crystal  symmetry  system  functional  result  expt.
LaPdGe3  I4mm  -  r2SCAN  computed band gap 0.00 eV  -
CrUO₆  Ama2  -  r2SCAN+U  formation energy -2.44 eV per atom  -
NbSb  P6₃/mmc  -  r2SCAN  density 8.42 g/cm³; cohesive energy 4.69 eV/atom; states at Fermi level 0.417 per eV per atom  -
YIrSn  P-62m  -  r2SCAN+rVV10  magnetic moment 0.00 μB per atom  -
LuCu₅S₄  P2/c  -  r2SCAN  magnetic moment 0.00 μB per atom  -
beta-InCl  Cmcm  -  r2SCAN+rVV10  computed least direct gap 1.66 eV  -
Li₅Co₂Cr₃O₁₀  P-1  -  PBE  formation energy -1.83 eV per atom  -
BaB2O4  P21/c  -  r2SCAN  density 4.39 g/cm³; energy above competing phases -24 meV/atom; cohesive energy 6.59 eV/atom  BaB2O4 (β, R3c): density = 3.85 g/cm³ (298 K)
AlSbO4  I41md  -  PBE  volume 10.6 Å³ per atom  -
Eu₂SiSe₄  P2₁/m  -  r2SCAN+rVV10  formation energy -1.56 eV per atom  -
PaUO₄Cl₂  Cm  -  r2SCAN+rVV10  bulk modulus 54 GPa  -
FeScGe₂O₇  C2  -  r2SCAN+U  computed band gap 3.03 eV  -
tetragonal CsAuBr3 perovskite  I4/mmm  -  r2SCAN+rVV10  density 5.69 g/cm³; energy above competing phases -47 meV/atom; cohesive energy 2.83 eV/atom  -
MnVTe₂  P-3m1  -  r2SCAN  volume 23.7 Å³ per atom  -
Sr₂CoOsO₆  I4/m  -  r2SCAN  largest atomic moment 2.70 μB; magnetisation 0.00 T; size of the spin polarisation at Fermi level 0.0 %; lead of parallel spins over the best other order -116 meV per magnetic atom  -
ZrI₂Br  C2/m  -  HSE06  computed least direct gap 1.36 eV; density 4.43 g/cm³; energy above competing phases 67 meV/atom  -
LiNbN₂  Pnma  -  HSE06  computed least direct gap 2.11 eV  -
C28P10OCl6  P3  -  r2SCAN+rVV10  density 2.16 g/cm³; energy above competing phases 27 meV/atom; cohesive energy 6.02 eV/atom  -
SrFeN  Cmcm  -  r2SCAN  largest atomic moment 2.31 μB; magnetisation 0.00 T; lead of parallel spins over the best other order -16.8 meV per magnetic atom  -
WCoIr₂  Cmcm  -  r2SCAN  volume 13.7 Å³ per atom  -
RbCaAs  Pnma  -  r2SCAN+rVV10  volume 31.4 Å³ per atom  -
VCrRh₆  Fm-3m  u: 5.2, double counting: fixed, kelvin: 600  PBEsol+DMFT at 600 K with U = 5.2 eV and a fixed double counting, paramagnetic  paramagnet's gap by DMFT 0.0 eV; mass enhancement by DMFT 2.4; electronic heat capacity coefficient γ by DMFT, per formula unit 50.1 mJ/(mol K²); paramagnet's largest lasting local moment along one axis by DMFT 2.0 μB; largest instantaneous local moment along one axis by DMFT 2.83 μB  -
KZnSb  P213  -  r2SCAN  density 3.95 g/cm³; energy above competing phases 107 meV/atom; cohesive energy 2.04 eV/atom  -
Ca5IrZn4  P-1  -  r2SCAN  density 4.31 g/cm³; cohesive energy 2.66 eV/atom; states at Fermi level 0.68 per eV per atom  -
NaLu₂HF₆  C2  -  HSE06  formation energy -3.45 eV per atom  -
Dy₂SiTe  R-3m  -  PBE  volume 27.3 Å³ per atom  -
Ru₂SiSe₄  Fd-3m  -  HSE06  computed band gap 0.00 eV  -
LuCuCl₄  I4₁/a  -  r2SCAN+rVV10  volume 21.0 Å³ per atom  -
Tl₄HgSeS₂  Cc  -  r2SCAN+rVV10  formation energy -0.34 eV per atom  -
Mn₄FeCo₂  I4/mmm  -  r2SCAN  density 7.25 g/cm³; cohesive energy 4.00 eV/atom; states at Fermi level 0.42 per eV per atom  -
Ag₂ScInS₄  P3m1  -  r2SCAN+rVV10  volume 21.0 Å³ per atom  -
Li2IrCuZn2  P-3m1  -  r2SCAN  bulk modulus 95 GPa  -